Simulation summary

amorphous oxide of Ga and Zn in the atomic ratio 1:5, Ga atom (bonded to 4 O at 1.82 to 1.88 Å), melt-quench model no. 5, without defects by DFT-r2SCAN (remark: such values missed their lab check; a learned potential made the glass) => quadrupole coupling C_Q of ⁷¹Ga 11.1 MHz, field-gradient asymmetry η 0.75
amorphous In-Ga oxide (In:Ga = 1:5), Ga atom (bonded to 4 O at 1.81 to 1.90 Å), defect-free, quenched sample 6 by DFT-r2SCAN (remark: such values missed their lab check; a learned potential made the glass) => quadrupole coupling C_Q of ⁷¹Ga -19.9 MHz, field-gradient asymmetry η 0.45